Crystal	Symmetry	Method	Remark	Result
MgAg8Ga4	C2/m	DFT-r2SCAN	-	ΔEf -0.01 eV atom⁻¹
NaNd2IrO6	P21/c	DFT-HSE06	4f moments left out	largest unsigned sphere-projected magnetic moment among iridium sites 0.91 Bohr magnetons; largest unsigned sphere-projected magnetic moment among oxygen sites 0.17 Bohr magnetons
F19Mg6Sr4	I23, No. 197	DFT-r2SCAN	-	shortest Mg–F bond length 1.96 Å; shortest Sr–F bond length 2.59 Å
AuCl2S2Se4	P-1, No. 2	r2SCAN+rVV10	-	cell volume per atom 25.6 Å3/atom